Simulation summary

1. hexagonal gallium(III) sulfide (P6₁), Te-on-Ga substitution (site 1 of 2), 1 of 12 replaced: r2SCAN substitutional energy 3.4 eV
2. orthorhombic Zn₂CdS₂Te (Imm2), Cu-on-Zn substitution, 10% Cu-doped: optPBE-vdW calculated largest spacing between adjacent energy levels near the Fermi level 0.528 eV, calculated electronic gap between occupied and empty levels 0.000 eV
3. triclinic MnS₅F (P1), 2D form, 1L: HSE06 calculated band-gap energy 0.0 eV
4. monoclinic NiZr₄Si₄ (C2/m), neutral Si vacancy (10-fold site), 27-atom cell, μ_i = μ_i(pure element): PBEsol E_f 3.5 eV